DFT results

rhombohedral scandium hafnium phosphide (ScHfP2) [R-3m, rhombohedral], (10-10) facet, 6.4 Å thick by optB86b-vdW -> density of states within about 0.2 eV of the Fermi energy 0.726 states/eV per atom
monoclinic zirconium tantalum carbide (ZrTaC) [C2/m, monoclinic] by DFT-r2SCAN -> density of states within about 0.2 eV of the Fermi energy 0.597 states/eV per atom
LaPt2Ga [P63/mmc], (11-20) surface, 10.9 Å film by DFT-r2SCAN -> density of states within about 0.2 eV of the Fermi energy 0.453 states/eV per atom
cubic hafnium zirconium nitride (Hf6Zr2N) [Fm-3m, cubic], (111) facet, 20.6 Å thick by DFT-HSE06 -> density of states within about 0.2 eV of the Fermi energy 0.844 states/eV per atom
trigonal vanadium molybdenum gallium carbide (VMo3Ga2C2) [P3m1, trigonal], (11-20) facet, 7.5 Å thick by DFT-HSE06 -> density of states within about 0.2 eV of the Fermi energy 0.459 states/eV per atom
orthorhombic YGeBi [Cmcm, orthorhombic] by HISS -> density of states within about 0.2 eV of the Fermi energy 0.279 states/eV per atom
FeCo4Ni4 [I4/mmm], (001) surface, 6.9 Å film by rev-vdW-DF2 -> density of states within about 0.2 eV of the Fermi energy 1.394 states/eV per atom, DOS spin polarization near EF -74.21 %, largest atomic spin magnetic moment 2.957 μB
monoclinic lithium silver ruthenium oxide (LiAg3Ru2O6) [C2/m, monoclinic], (010) facet, 4.4 Å thick by PBEsol+SOC -> density of states within about 0.2 eV of the Fermi energy 0.324 states/eV per atom, largest atomic spin magnetic moment 0.455 μB, magnitude of the largest atomic orbital magnetic moment 0.020 μB
hexagonal Mg3Ir2PdIn3 intermetallic [P-62m, hexagonal], (10-10) facet, 13.3 Å thick by r²SCAN+SOC -> density of states within about 0.2 eV of the Fermi energy 0.428 states/eV per atom
tetragonal HfPdCu intermetallic [P4/mmm, tetragonal], (110) facet, 9.5 Å thick by r²SCAN+SOC -> density of states within about 0.2 eV of the Fermi energy 0.499 states/eV per atom
monoclinic AlCu intermetallic [P2_1/m, monoclinic], (010) facet, 8.0 Å thick by DFT-HSE06 -> density of states within about 0.2 eV of the Fermi energy 0.264 states/eV per atom
trigonal AlNbCN [P3m1, trigonal], (11-20) facet, 8.1 Å thick by r²SCAN+SOC -> density of states within about 0.2 eV of the Fermi energy 0.233 states/eV per atom
La2PdNiSb2 [P-6m2] by DFT-PBEsol -> density of states within about 0.2 eV of the Fermi energy 0.590 states/eV per atom
CaRhGa3 [I4mm] by OFR2 -> density of states within about 0.2 eV of the Fermi energy 0.503 states/eV per atom
Ag4Al3 [R-3m], (11-20) surface, 4.3 Å film by DFT-PBEsol -> density of states within about 0.2 eV of the Fermi energy 0.413 states/eV per atom
tetragonal CaAl4 intermetallic [I4/mmm, tetragonal], (100) facet, 8.6 Å thick by PBEsol+D3 (remark: doubtful) -> density of states within about 0.2 eV of the Fermi energy 0.377 states/eV per atom
cubic CrIrGa2 intermetallic [Fm-3m, cubic] by PBEsol+SOC -> density of states within about 0.2 eV of the Fermi energy 0.466 states/eV per atom, largest atomic spin magnetic moment 2.792 μB, magnitude of the largest atomic orbital magnetic moment 0.034 μB
trigonal Ta2WCo9 intermetallic [P-3m1, trigonal], (0001) facet, 6.2 Å thick by PBEsol+SOC -> density of states within about 0.2 eV of the Fermi energy 1.182 states/eV per atom, largest atomic spin magnetic moment 0.809 μB, magnitude of the largest atomic orbital magnetic moment 0.036 μB
hexagonal hafnium gallium tin nitride (Hf4GaSnN2) [P-6m2, hexagonal], (11-20) facet, 8.0 Å thick by r²SCAN+SOC -> density of states within about 0.2 eV of the Fermi energy 0.393 states/eV per atom
hexagonal strontium palladium copper arsenide (Sr2PdCuAs2) [P-6m2, hexagonal] by DFT-PBEsol -> density of states within about 0.2 eV of the Fermi energy 0.276 states/eV per atom, Hill-averaged shear modulus GH 37.40 GPa, isotropic Young's modulus in the Voigt–Reuss–Hill (VRH) scheme 94.92 GPa, C11 148.2 GPa, C12 70.37 GPa, C13 30.81 GPa
hexagonal Hf3Ti3GeSi2 [P-62m, hexagonal], (10-10) facet, 12.1 Å thick by DFT-HSE06 -> density of states within about 0.2 eV of the Fermi energy 0.540 states/eV per atom
monoclinic titanium hafnium molybdenum carbide (Ti2HfMoC4) [C2/m, monoclinic], (010) facet, 4.6 Å thick by DFT-HSE06 -> density of states within about 0.2 eV of the Fermi energy 0.272 states/eV per atom
rhombohedral zirconium tungsten vanadium carbide (Zr2WVC4) [R3m, rhombohedral] by DFT-HSE06 -> density of states within about 0.2 eV of the Fermi energy 0.245 states/eV per atom
kotulskite (palladium monotelluride) [P6_3/mmc, hexagonal], (10-10) facet, 10.8 Å thick by DFT-PBEsol -> density of states within about 0.2 eV of the Fermi energy 0.485 states/eV per atom
Pt3Ag [R-3m] by DFT-PBEsol -> density of states within about 0.2 eV of the Fermi energy 1.239 states/eV per atom, average Fermi velocity 3.809 10⁵ m/s
tetragonal strontium yttrium telluride (Sr4YTe5) [I4/m, tetragonal] by DFT-r2SCAN -> density of states within about 0.2 eV of the Fermi energy 0.297 states/eV per atom
tetragonal YScRuAg intermetallic [P4mm, tetragonal], (110) facet, 11.7 Å thick by r²SCAN+rVV10 -> density of states within about 0.2 eV of the Fermi energy 0.663 states/eV per atom
hexagonal CaYPd4Al2 intermetallic [P-6m2, hexagonal] by HSE12s -> density of states within about 0.2 eV of the Fermi energy 0.453 states/eV per atom
Mg4CuZn, (100) film, about 13 Å thick by DFT-HSE06 -> density of states within about 0.2 eV of the Fermi energy 0.354 states/eV per atom
Hf2TiN2 [C2/m] by r²SCAN+SOC -> density of states within about 0.2 eV of the Fermi energy 0.390 states/eV per atom
Y3Co2Zn [P4/mmm], (110) surface, 4.7 Å film by PBEsol+SOC -> density of states within about 0.2 eV of the Fermi energy 1.190 states/eV per atom, largest atomic spin magnetic moment 0.476 μB, magnitude of the largest atomic orbital magnetic moment 0.034 μB
rhombohedral zirconium tungsten carbide (Zr2W2C3) [R-3m, rhombohedral], (11-20) facet, 7.8 Å thick by DFT-r2SCAN (remark: doubtful: the cells may differ in a second way, such as a distortion that only some of them made, so their differences needn't come from the stated change) -> density of states within about 0.2 eV of the Fermi energy 0.230 states/eV per atom